- 4H-silicon carbide, lithium atom occupying a carbon lattice site (Li_C), 4H polytype, quasi-cubic (k) C site, charge -1, Li relaxed off the site, like an interstitial beside a vacancy, no free-carrier scattering, 1e20 defects/cm³: r2SCAN + T-matrix and Boltzmann transport (remark: this method missed its lab check on dopants that give free carriers) mean phonon-defect scattering rate from the mass change alone (2 THz) 0.0023 ns⁻¹, mean phonon-defect scattering rate from the mass change alone (3 THz) 0.011 ns⁻¹, mean phonon-defect scattering rate from the mass change alone (4 THz) 0.036 ns⁻¹, mean phonon-defect scattering rate from the mass change alone (6 THz) 0.19 ns⁻¹, mean phonon-defect scattering rate from the mass change alone (8 THz) 0.71 ns⁻¹, mean phonon-defect scattering rate from the mass change alone (12 THz) 1.4 ns⁻¹
- indium gallium zinc oxide (space group R3m), erbium atom occupying a zinc lattice site (Er_Zn), ordered model, charge +1, no free-carrier scattering, 1e20 defects/cm³: PBEsol (partly with r2SCAN force constants) + T-matrix and Boltzmann transport (remark: the same calculation in r2SCAN missed its lab check on dopants that give free carriers; the real, disordered material conducts heat much less well) mean phonon-defect scattering rate from the mass change alone (0.5 THz) 0.014 ns⁻¹, mean phonon-defect scattering rate from the mass change alone (1 THz) 0.30 ns⁻¹, mean phonon-defect scattering rate from the mass change alone (1.5 THz) 2.5 ns⁻¹, mean phonon-defect scattering rate from the mass change alone (2 THz) 32 ns⁻¹, mean phonon-defect scattering rate from the mass change alone (3 THz) 53 ns⁻¹, mean phonon-defect scattering rate from the mass change alone (4 THz) 34 ns⁻¹
- zinc oxide, cadmium atom occupying a zinc lattice site (Cd_Zn), neutral, 1e20 defects/cm³: PBEsol (partly with r2SCAN force constants) + T-matrix and Boltzmann transport (remark: the same calculation in r2SCAN missed its lab check; the longest shear waves are probably too slow) mean phonon-defect scattering rate from the mass change alone (0.5 THz) 0.0068 ns⁻¹, mean phonon-defect scattering rate from the mass change alone (1 THz) 0.12 ns⁻¹
- zinc-blende GaAs (space group F-43m), Ni on Ga's site, charge -1, 2 unpaired electrons, no free-carrier scattering, 1e20 defects/cm³: PBEsol (partly with r2SCAN force constants) + T-matrix and Boltzmann transport (remark: the same calculation in r2SCAN missed its lab check on dopants that give free carriers; leaves out scattering by the defect's spin or reorientation; from a small supercell, whose images affect the defect strongly; sensitive to a small gap between the defect's levels) mean phonon-defect scattering rate from the mass change alone (0.5 THz) 0.00034 ns⁻¹, mean phonon-defect scattering rate from the mass change alone (1 THz) 0.0070 ns⁻¹, mean phonon-defect scattering rate from the mass change alone (1.5 THz) 0.065 ns⁻¹, mean phonon-defect scattering rate from the mass change alone (2 THz) 0.53 ns⁻¹, mean phonon-defect scattering rate from the mass change alone (3 THz) 1.4 ns⁻¹, mean phonon-defect scattering rate from the mass change alone (4 THz) 0.22 ns⁻¹
- β-Si3N4 (space group P63/m), Ge on Si's site, neutral, 1e20 defects/cm³: PBEsol (partly with r2SCAN force constants) + T-matrix and Boltzmann transport (remark: the same calculation in r2SCAN missed its lab check; this method makes the pure crystal's conductivity far too high) mean phonon-defect scattering rate from the mass change alone (2 THz) 0.46 ns⁻¹, mean phonon-defect scattering rate from the mass change alone (3 THz) 3.4 ns⁻¹, mean phonon-defect scattering rate from the mass change alone (4 THz) 10 ns⁻¹, mean phonon-defect scattering rate from the mass change alone (6 THz) 87 ns⁻¹, mean phonon-defect scattering rate from the mass change alone (8 THz) 63 ns⁻¹, mean phonon-defect scattering rate from the mass change alone (12 THz) 48 ns⁻¹
- aluminum nitride, antimony atom occupying an aluminum lattice site (Sb_Al), charge +2, no free-carrier scattering, 1e20 defects/cm³: r2SCAN + T-matrix and Boltzmann transport (remark: this method missed its lab check on dopants that give free carriers) mean phonon-defect scattering rate from the mass change alone (2 THz) 2.0 ns⁻¹, mean phonon-defect scattering rate from the mass change alone (3 THz) 18 ns⁻¹, mean phonon-defect scattering rate from the mass change alone (4 THz) 170 ns⁻¹, mean phonon-defect scattering rate from the mass change alone (6 THz) 140 ns⁻¹, mean phonon-defect scattering rate from the mass change alone (8 THz) 58 ns⁻¹, mean phonon-defect scattering rate from the mass change alone (12 THz) 70 ns⁻¹
- gallium nitride, chromium atom occupying a gallium lattice site (Cr_Ga), charge +1, 2 unpaired electrons, no free-carrier scattering, 1e20 defects/cm³: r2SCAN + T-matrix and Boltzmann transport (remark: this method missed its lab check on dopants that give free carriers; leaves out scattering by the defect's spin or reorientation; the change in the bonds probably reaches beyond the atoms calculated) mean phonon-defect scattering rate from the mass change alone (1 THz) 0.0029 ns⁻¹, mean phonon-defect scattering rate from the mass change alone (1.5 THz) 0.015 ns⁻¹, mean phonon-defect scattering rate from the mass change alone (2 THz) 0.049 ns⁻¹, mean phonon-defect scattering rate from the mass change alone (3 THz) 0.28 ns⁻¹, mean phonon-defect scattering rate from the mass change alone (4 THz) 1.3 ns⁻¹, mean phonon-defect scattering rate from the mass change alone (6 THz) 9.9 ns⁻¹
- α-alumina (space group R-3c), barium atom occupying an aluminum lattice site (Ba_Al), charge -1, Ba relaxed off the site, no free-carrier scattering, 1e20 defects/cm³: PBEsol (partly with r2SCAN force constants) + T-matrix and Boltzmann transport (remark: the same calculation in r2SCAN missed its lab check on dopants that give free carriers) mean phonon-defect scattering rate from the mass change alone (2 THz) 2.0 ns⁻¹, mean phonon-defect scattering rate from the mass change alone (3 THz) 22 ns⁻¹, mean phonon-defect scattering rate from the mass change alone (4 THz) 260 ns⁻¹, mean phonon-defect scattering rate from the mass change alone (6 THz) 100 ns⁻¹, mean phonon-defect scattering rate from the mass change alone (8 THz) 70 ns⁻¹, mean phonon-defect scattering rate from the mass change alone (12 THz) 39 ns⁻¹
- gallium phosphide, chlorine atom occupying a phosphorus lattice site (Cl_P), charge +2, no free-carrier scattering, 1e20 defects/cm³: r2SCAN + T-matrix and Boltzmann transport (remark: this method missed its lab check on dopants that give free carriers) mean phonon-defect scattering rate from the mass change alone (0.5 THz) 3.7e-05 ns⁻¹, mean phonon-defect scattering rate from the mass change alone (1 THz) 0.00065 ns⁻¹, mean phonon-defect scattering rate from the mass change alone (1.5 THz) 0.0038 ns⁻¹, mean phonon-defect scattering rate from the mass change alone (2 THz) 0.016 ns⁻¹, mean phonon-defect scattering rate from the mass change alone (3 THz) 0.16 ns⁻¹
- magnesium oxide, zirconium atom occupying a magnesium lattice site (Zr_Mg), charge +2, no free-carrier scattering, 1e20 defects/cm³: r2SCAN + T-matrix and Boltzmann transport (remark: this method missed its lab check on dopants that give free carriers) mean phonon-defect scattering rate from the mass change alone (2 THz) 0.95 ns⁻¹, mean phonon-defect scattering rate from the mass change alone (3 THz) 8.8 ns⁻¹, mean phonon-defect scattering rate from the mass change alone (4 THz) 89 ns⁻¹, mean phonon-defect scattering rate from the mass change alone (6 THz) 110 ns⁻¹, mean phonon-defect scattering rate from the mass change alone (8 THz) 32 ns⁻¹, mean phonon-defect scattering rate from the mass change alone (12 THz) 20 ns⁻¹
- B3 aluminum phosphide, tin atom occupying an aluminum lattice site (Sn_Al), charge +1, no free-carrier scattering, 1e20 defects/cm³: PBEsol (partly with r2SCAN force constants) + T-matrix and Boltzmann transport (remark: the same calculation in r2SCAN missed its lab check on dopants that give free carriers) mean phonon-defect scattering rate from the mass change alone (1 THz) 0.63 ns⁻¹, mean phonon-defect scattering rate from the mass change alone (1.5 THz) 5.5 ns⁻¹, mean phonon-defect scattering rate from the mass change alone (2 THz) 50 ns⁻¹, mean phonon-defect scattering rate from the mass change alone (3 THz) 110 ns⁻¹, mean phonon-defect scattering rate from the mass change alone (4 THz) 48 ns⁻¹, mean phonon-defect scattering rate from the mass change alone (6 THz) 39 ns⁻¹
- zinc-blende GeSi (space group F-43m), B on Si's site, ordered model, charge -1, no free-carrier scattering, 1e20 defects/cm³: PBEsol (partly with r2SCAN force constants) + T-matrix and Boltzmann transport (remark: the same calculation in r2SCAN missed its lab check on dopants that give free carriers; the real, disordered material conducts heat much less well) mean phonon-defect scattering rate from the mass change alone (0.5 THz) 0.00067 ns⁻¹, mean phonon-defect scattering rate from the mass change alone (1 THz) 0.011 ns⁻¹, mean phonon-defect scattering rate from the mass change alone (1.5 THz) 0.064 ns⁻¹, mean phonon-defect scattering rate from the mass change alone (2 THz) 0.30 ns⁻¹, mean phonon-defect scattering rate from the mass change alone (3 THz) 3.6 ns⁻¹, mean phonon-defect scattering rate from the mass change alone (4 THz) 3.7 ns⁻¹
- monoclinic gallium oxide, arsenic atom occupying a gallium lattice site (As_Ga), octahedral Ga site, neutral, 1e20 defects/cm³: PBEsol (partly with r2SCAN force constants) + T-matrix and Boltzmann transport (remark: the same calculation in r2SCAN missed its lab check) mean phonon-defect scattering rate from the mass change alone (1.5 THz) 0.0029 ns⁻¹, mean phonon-defect scattering rate from the mass change alone (2 THz) 0.012 ns⁻¹, mean phonon-defect scattering rate from the mass change alone (3 THz) 0.065 ns⁻¹, mean phonon-defect scattering rate from the mass change alone (4 THz) 0.45 ns⁻¹, mean phonon-defect scattering rate from the mass change alone (6 THz) 0.33 ns⁻¹
- diamond (carbon), substitutional chromium dopant (Cr_C), neutral, 2 unpaired electrons, 1e20 defects/cm³: HSE06 (partly with r2SCAN force constants) + T-matrix and Boltzmann transport (remark: the same calculation in r2SCAN missed its lab check; leaves out scattering by the defect's spin or reorientation; from a small supercell, whose images affect the defect strongly) mean phonon-defect scattering rate from the mass change alone (4 THz) 0.55 ns⁻¹, mean phonon-defect scattering rate from the mass change alone (6 THz) 3.9 ns⁻¹, mean phonon-defect scattering rate from the mass change alone (8 THz) 22 ns⁻¹, mean phonon-defect scattering rate from the mass change alone (12 THz) 350 ns⁻¹, mean phonon-defect scattering rate from the mass change alone (16 THz) 100 ns⁻¹, mean phonon-defect scattering rate from the mass change alone (24 THz) 73 ns⁻¹
- indium phosphide, gold atom occupying an indium lattice site (Au_In), charge -2, no free-carrier scattering, 1e20 defects/cm³: HSE06 (partly with r2SCAN force constants) + T-matrix and Boltzmann transport (remark: the same calculation in r2SCAN missed its lab check on dopants that give free carriers) mean phonon-defect scattering rate from the mass change alone (0.5 THz) 0.026 ns⁻¹, mean phonon-defect scattering rate from the mass change alone (1 THz) 0.75 ns⁻¹, mean phonon-defect scattering rate from the mass change alone (1.5 THz) 17 ns⁻¹, mean phonon-defect scattering rate from the mass change alone (2 THz) 29 ns⁻¹, mean phonon-defect scattering rate from the mass change alone (3 THz) 14 ns⁻¹
- boron nitride (space group F-43m), chlorine atom occupying a nitrogen lattice site (Cl_N), charge +1, 1 unpaired electron, no free-carrier scattering, 1e20 defects/cm³: HSE06 (partly with r2SCAN force constants) + T-matrix and Boltzmann transport (remark: the same calculation in r2SCAN missed its lab check on dopants that give free carriers; leaves out scattering by the defect's spin or reorientation) mean phonon-defect scattering rate from the mass change alone (3 THz) 0.066 ns⁻¹, mean phonon-defect scattering rate from the mass change alone (4 THz) 0.23 ns⁻¹, mean phonon-defect scattering rate from the mass change alone (6 THz) 1.4 ns⁻¹, mean phonon-defect scattering rate from the mass change alone (8 THz) 6.6 ns⁻¹, mean phonon-defect scattering rate from the mass change alone (12 THz) 94 ns⁻¹, mean phonon-defect scattering rate from the mass change alone (16 THz) 84 ns⁻¹
- indium arsenide, fluorine atom occupying an arsenic lattice site (F_As), charge +2, F relaxed off the site, no free-carrier scattering, 1e20 defects/cm³: PBEsol (partly with r2SCAN force constants) + T-matrix and Boltzmann transport (remark: the same calculation in r2SCAN missed its lab check on dopants that give free carriers; the host's gap nearly or wholly closes in this functional; rough, as a distortion around the defect is nearly unstable) mean phonon-defect scattering rate from the mass change alone (0.5 THz) 0.017 ns⁻¹, mean phonon-defect scattering rate from the mass change alone (1 THz) 0.41 ns⁻¹, mean phonon-defect scattering rate from the mass change alone (1.5 THz) 6.1 ns⁻¹, mean phonon-defect scattering rate from the mass change alone (2 THz) 7.3 ns⁻¹
- bixbyite indium oxide, hydrogen atom occupying an oxygen lattice site (H_O), charge +1, no free-carrier scattering, 1e20 defects/cm³: HSE06 (partly with r2SCAN force constants) + T-matrix and Boltzmann transport (remark: the same calculation in r2SCAN missed its lab check on dopants that give free carriers; rough, as an atom is too loosely held to be harmonic) mean phonon-defect scattering rate from the mass change alone (0.5 THz) 0.00024 ns⁻¹, mean phonon-defect scattering rate from the mass change alone (1 THz) 0.0036 ns⁻¹, mean phonon-defect scattering rate from the mass change alone (1.5 THz) 0.017 ns⁻¹, mean phonon-defect scattering rate from the mass change alone (2 THz) 0.050 ns⁻¹, mean phonon-defect scattering rate from the mass change alone (3 THz) 0.18 ns⁻¹, mean phonon-defect scattering rate from the mass change alone (4 THz) 0.21 ns⁻¹
- c-boron phosphide, cobalt atom occupying a boron lattice site (Co_B), charge +1, 1 unpaired electron, no free-carrier scattering, 1e20 defects/cm³: PBEsol (partly with r2SCAN force constants) + T-matrix and Boltzmann transport (remark: the same calculation in r2SCAN missed its lab check on dopants that give free carriers; leaves out scattering by the defect's spin or reorientation; rough, as its spin state depends on the k-points) mean phonon-defect scattering rate from the mass change alone (1.5 THz) 0.10 ns⁻¹, mean phonon-defect scattering rate from the mass change alone (2 THz) 0.35 ns⁻¹, mean phonon-defect scattering rate from the mass change alone (3 THz) 2.4 ns⁻¹, mean phonon-defect scattering rate from the mass change alone (4 THz) 13 ns⁻¹, mean phonon-defect scattering rate from the mass change alone (6 THz) 170 ns⁻¹, mean phonon-defect scattering rate from the mass change alone (8 THz) 73 ns⁻¹
- germanium, substitutional titanium dopant (Ti_Ge), neutral, 1e20 defects/cm³: HSE06 (partly with r2SCAN force constants) + T-matrix and Boltzmann transport (remark: the same calculation in r2SCAN missed its lab check; from a small supercell, whose images affect the defect strongly) mean phonon-defect scattering rate from the mass change alone (0.5 THz) 0.0012 ns⁻¹, mean phonon-defect scattering rate from the mass change alone (1 THz) 0.021 ns⁻¹, mean phonon-defect scattering rate from the mass change alone (1.5 THz) 0.13 ns⁻¹, mean phonon-defect scattering rate from the mass change alone (2 THz) 0.93 ns⁻¹, mean phonon-defect scattering rate from the mass change alone (3 THz) 4.8 ns⁻¹, mean phonon-defect scattering rate from the mass change alone (4 THz) 4.3 ns⁻¹
- cubic boron arsenide (space group F-43m), iron atom occupying a boron lattice site (Fe_B), charge +1, no free-carrier scattering, 1e20 defects/cm³: r2SCAN + T-matrix and Boltzmann transport (remark: this method missed its lab check on dopants that give free carriers) mean phonon-defect scattering rate from the mass change alone (1.5 THz) 0.089 ns⁻¹, mean phonon-defect scattering rate from the mass change alone (2 THz) 0.32 ns⁻¹, mean phonon-defect scattering rate from the mass change alone (3 THz) 2.4 ns⁻¹, mean phonon-defect scattering rate from the mass change alone (4 THz) 17 ns⁻¹, mean phonon-defect scattering rate from the mass change alone (6 THz) 16 ns⁻¹, mean phonon-defect scattering rate from the mass change alone (8 THz) 7.3 ns⁻¹